Computed values

We ran DD-PBE0 on one added water molecule (whole or as two hydroxyls) in amorphous In2O3 (at a site beside a void where it rests at charge 0 as two hydroxyls, with O bonded to In at 2.14 Å, In at 2.21 Å, In at 2.64 Å, and O bonded to In at 2.25 Å, In at 2.29 Å, In at 2.30 Å, Fermi level at the conduction band minimum, against water vapour) (remark: a learned potential made the glass; not checked against measurements, and a related check on crystals missed; without dispersion; one site in one model; includes a lasting rearrangement of the glass) and found that its defect formation energy, q = 0 is -1.37 eV.